r2SCAN+D3(BJ) run on Nb2IrS6 [No. 12], sheet, 1 layer finished: mean distance to the closest neighbouring atom = 2.410 Å, out-of-plane distance between the outermost atoms = 3.172 Å, lattice parameter a = 3.406 Å, b-axis lattice constant = 17.06 Å
LAK run on B4AsP3 [No. 215] finished: volume = 12.3 Å³ per atom